Calculations on the Al-P pair (Al_Si–P_Si) in sinoite (Si₂N₂O) (charge -1, spin 1/2, about C1 symmetry, nucleus: O with 1 P at 1.61 Å and 1 Al at 1.78 Å, 1.61 Å from the atom with the most spin) with r2SCAN on HSE06 geometries (remark: this charge is never the stable one; in a test radical the isotropic part was over 25% off the all-electron value) yield a ¹⁷O isotropic hyperfine coupling constant of -94.5 MHz and a uniaxial hyperfine constant b of the oxygen-17 nucleus (A∥ = a + 2b) of -32.7 MHz.
Calculations on Mo on Ga's site in β-Ga2O3 (C2/m) (charge +2, spin 1/2, on the Ga site with 6 O at a mean 2.00 Å, about Cs symmetry, nucleus: O with 2 Ga at 1.89 to 2.07 Å and 1 Mo at 1.91 Å, 1.91 Å from the atom with the most spin, mean of 2 alike) with HSE06 yield a ¹⁷O isotropic hyperfine coupling constant of 2.04 MHz, a uniaxial hyperfine constant b of the oxygen-17 nucleus (A∥ = a + 2b) of -8.41 MHz, a ¹⁷O NQCC of -2.06 MHz, an electric field gradient asymmetry parameter of 0.77, a Voronoi spin population of the atom of 0.043 electrons and an atomic p spin population ρ_p (PAW sphere) of 0.012 electrons.
With PBEsol on HSE06 geometries, we obtain for the Al-Ca pair (Al_Y–Ca_Y) in cubic Y₂O₃ (Ia-3) (charge 0, spin 1/2, on the Y site with 6 O at a mean 2.28 Å and the Y site with 6 O at a mean 2.28 Å, about C1 symmetry, nucleus: O with 2 Y at 2.22 to 2.28 Å and 1 Ca at 2.37 Å, with the most spin) (remark: a lower, rearranged state exists) a ¹⁷O isotropic hyperfine coupling constant of -21.8 MHz, a uniaxial hyperfine constant b of the oxygen-17 nucleus (A∥ = a + 2b) of -87.9 MHz, a ¹⁷O NQCC of -10.3 MHz and a Voronoi spin population of the atom of 0.604 electrons.
With DD-PBE0 on HSE06 geometries, we obtain for a substitutional Bi impurity at the Al site in alpha-Al₂O₃ (charge +1, spin 1/2, about C3 symmetry, nucleus: O with 3 Al at 1.87 to 2.01 Å and 1 Bi at 2.22 Å, 2.22 Å from the atom with the most spin, mean of 3 alike) a ¹⁷O isotropic hyperfine coupling constant of -20.9 MHz, a uniaxial hyperfine constant b of the oxygen-17 nucleus (A∥ = a + 2b) of -10.4 MHz, a ¹⁷O NQCC of 2.41 MHz and a Voronoi spin population of the atom of 0.056 electrons.
With r2SCAN on HSE06 geometries, we obtain for the As-Sn pair (As_Si–Sn_Si) in alpha-quartz SiO₂ (charge 0, spin 1/2, about C1 symmetry, nucleus: O with 1 Si at 1.62 Å and 1 As at 1.79 Å, 1.79 Å from the atom with the most spin) (remark: this charge is never the stable one; in a test radical the isotropic part was over 25% off the all-electron value) a ¹⁷O isotropic hyperfine coupling constant of -158 MHz and a uniaxial hyperfine constant b of the oxygen-17 nucleus (A∥ = a + 2b) of -32.9 MHz.
With r2SCAN on HSE06 geometries, we obtain for the Ba-vacancy pair (Ba_Hf–v_O) in m-HfO₂ (charge -1, spin 1/2, on the O site with 3 Hf at a mean 2.08 Å, about C1 symmetry, nucleus: O with 4 Hf at 2.07 to 2.25 Å, 5.52 Å from the atom with the most spin) (remark: in a test radical the isotropic part was over 25% off the all-electron value) a ¹⁷O isotropic hyperfine coupling constant of -9.01 MHz and a uniaxial hyperfine constant b of the oxygen-17 nucleus (A∥ = a + 2b) of -1.49 MHz.
Calculations on the Mg-Ti pair (Mg_Hf–Ti_Hf) in ordered Hf₀.₅Zr₀.₅O₂ (Pc) (polar orthorhombic phase, Hf and Zr in alternate (001) planes, charge -1, spin 1/2, about C1 symmetry, nucleus: O with 1 Mg at 2.10 Å, 1 Hf at 2.28 Å and 1 Zr at 2.29 Å, with the most spin) with PBEsol on HSE06 geometries (remark: this charge is never the stable one) yield a ¹⁷O isotropic hyperfine coupling constant of -25.0 MHz, a uniaxial hyperfine constant b of the oxygen-17 nucleus (A∥ = a + 2b) of -93.7 MHz, a ¹⁷O NQCC of -10.0 MHz and a Voronoi spin population of the atom of 0.641 electrons.
Calculations on Ir on Sn's site in rutile SnO2 (P42/mnm) (charge +1, spin 1, about D2h symmetry, nucleus: O with 1 Ir at 1.97 Å and 2 Sn at 2.09 to 2.12 Å, 1.97 Å from the atom with the most spin, mean of 4 alike) with DD-PBE0 on HSE06 geometries yield a ¹⁷O isotropic hyperfine coupling constant of -5.06 MHz, a uniaxial hyperfine constant b of the oxygen-17 nucleus (A∥ = a + 2b) of -9.35 MHz, a ¹⁷O NQCC of 5.79 MHz and a Voronoi spin population of the atom of 0.104 electrons.
Calculations on Si on Hf's site next to interstitial H in HfSiO4 (I41/amd) (charge 0, spin 1/2, about C1 symmetry, nucleus: O with 2 Si at 1.66 to 1.70 Å and 1 Hf at 2.35 Å, 1.7 Å from the atom with the most spin) with DD-PBE0 on HSE06 geometries (remark: this charge is never the stable one) yield a ¹⁷O isotropic hyperfine coupling constant of -66.1 MHz, a uniaxial hyperfine constant b of the oxygen-17 nucleus (A∥ = a + 2b) of -7.80 MHz, a ¹⁷O NQCC of -4.98 MHz and a Voronoi spin population of the atom of 0.048 electrons.
With r2SCAN on HSE06 geometries, we obtain for Co on Ti's site in rutile TiO2 (P42/mnm) (charge +2, spin 3/2, about Cs symmetry, nucleus: O with 1 Co at 1.81 Å and 2 Ti at 2.22 to 2.24 Å, 2.57 Å from the atom with the most spin) (remark: a lower, rearranged state exists; in a test radical the isotropic part was over 25% off the all-electron value) a ¹⁷O isotropic hyperfine coupling constant of -28.9 MHz and a uniaxial hyperfine constant b of the oxygen-17 nucleus (A∥ = a + 2b) of -32.9 MHz.
With DD-PBE0 on HSE06 geometries, we obtain for the Al-Si pair (Al_Ge–Si_Ge) in rutile GeO₂ (charge 0, spin 1/2, about Cs symmetry, nucleus: O with 1 Si at 1.78 Å and 2 Ge at 1.89 to 1.95 Å, 2.54 Å from the atom with the most spin, mean of 2 alike) a ¹⁷O isotropic hyperfine coupling constant of -3.20 MHz, a uniaxial hyperfine constant b of the oxygen-17 nucleus (A∥ = a + 2b) of -5.49 MHz, a ¹⁷O NQCC of 6.95 MHz and a Voronoi spin population of the atom of 0.028 electrons.
Calculations on the La-Y pair (La_Zr–Y_Zr) in zircon (ZrSiO₄) (charge 0, spin 1, about C1 symmetry, nucleus: O with 1 Si at 1.65 Å and 2 Zr at 2.12 to 2.89 Å, with the most spin) with r2SCAN on HSE06 geometries (remark: the defect's images may have set the spin's place; in a test radical the isotropic part was over 25% off the all-electron value) yield a ¹⁷O isotropic hyperfine coupling constant of -38.7 MHz and a uniaxial hyperfine constant b of the oxygen-17 nucleus (A∥ = a + 2b) of -41.5 MHz.
Calculations on Na on Mg's site in MgO (Fm-3m) (charge 0, spin 1/2, about Cs symmetry, nucleus: O with 6 Mg at 2.09 to 2.13 Å, 2.9 Å from the atom with the most spin, mean of 2 alike) with PBEsol on HSE06 geometries (remark: HSE06, which gave the structure, may spread the hole too far; its structure isn't quite that of the measured centre) yield a ¹⁷O isotropic hyperfine coupling constant of -0.88 MHz, a uniaxial hyperfine constant b of the oxygen-17 nucleus (A∥ = a + 2b) of -5.50 MHz, a ¹⁷O NQCC of -0.59 MHz and a Voronoi spin population of the atom of 0.035 electrons.
With r2SCAN on HSE06 geometries, we obtain for the Nb-F pair (Nb_Zr–Fᵢ) in monoclinic ZrO₂ (P2₁/c) (charge +1, spin 1/2, about C1 symmetry, nucleus: O with 1 F at 2.11 Å, 3 Zr at 2.20 to 2.25 Å and 1 O at 2.25 Å, with the most spin) (remark: a lower, rearranged state exists; in a test radical the isotropic part was over 25% off the all-electron value) a ¹⁷O isotropic hyperfine coupling constant of -103 MHz and a uniaxial hyperfine constant b of the oxygen-17 nucleus (A∥ = a + 2b) of -111 MHz.
Calculations on the Cu-Mg pair (Cu_Zn–Mg_Zn) in ZnO (charge 0, spin 1/2, about C1 symmetry, nucleus: O with 3 Zn at 1.96 to 1.97 Å and 1 Cu at 1.99 Å, 1.99 Å from the atom with the most spin) with PBEsol on HSE06 geometries yield a ¹⁷O isotropic hyperfine coupling constant of -5.15 MHz, a uniaxial hyperfine constant b of the oxygen-17 nucleus (A∥ = a + 2b) of -9.34 MHz, a ¹⁷O NQCC of -1.27 MHz and a Voronoi spin population of the atom of 0.056 electrons.
Calculations on the Al-Y pair (Al_La–Y_La) in A-La₂O₃ (charge +1, spin 1/2, about C1 symmetry, nucleus: O with 1 O at 2.47 Å, 1 Y at 2.47 Å and 4 La at 2.58 to 3.17 Å, with the most spin) with r2SCAN on HSE06 geometries (remark: a lower, rearranged state exists; in a test radical the isotropic part was over 25% off the all-electron value) yield a ¹⁷O isotropic hyperfine coupling constant of -83.8 MHz and a uniaxial hyperfine constant b of the oxygen-17 nucleus (A∥ = a + 2b) of -106 MHz.